Computed values

- 2H-WSe2 in P63/mmc, neutral W vacancy, 24-atom cell: LDA maximum spin magnetic moment on a single atom 0.000 μ_B